First-principles data

r2SCAN predicts that Fe5Al8 [I-43m] has a formation energy of -0.21 eV atom⁻¹. r2SCAN gives WMo3 [#123] an orbital-resolved DOS at EF for W 5d (eV⁻¹ per W atom) of 0.32 and an orbital-resolved DOS at EF for Mo 4d (eV⁻¹ per Mo atom) of 0.48. r2SCAN predicts that full-Heusler Ru2TiGa has a mean Bader basin volume V_Bader of Ru of 17.5 Å³, a mean Bader basin volume V_Bader of Ti of 8.9 Å³ and a mean Bader basin volume V_Bader of Ga of 11.8 Å³. r2SCAN predicts that Cu2(PO4)F [#15] has an elastic constant C46 of -5.2 GPa.